Task: estimate the RPBE on rescaled r²SCAN geometries result for Br at a vacancy trap on the Si sublattice of TiSi₂ (titanium disilicide) [Fddd] (remark: not checked against measurements).
Answer: log₁₀ cv for 50% Br trapping at 100 °C (cv in vacancies per host atom) -62.5, log₁₀ cv for 50% Br trapping at 400 °C (cv in vacancies per host atom) -34.7 and log₁₀ cv for 50% Br trapping at 800 °C (cv in vacancies per host atom) -21.8

Q: What does r²SCAN+rVV10 on rescaled r²SCAN geometries give for the Br–vacancy complex in Ru (ruthenium metal) [P6₃/mmc] (remark: not checked against measurements; the small cell strains the interstitial, raising its energy)?
A: The log₁₀ cv for 50% Br trapping at 100 °C (cv in vacancies per host atom) is -117.0, the log₁₀ cv for 50% Br trapping at 400 °C (cv in vacancies per host atom) is -65.6 and the log₁₀ cv for 50% Br trapping at 800 °C (cv in vacancies per host atom) is -41.7.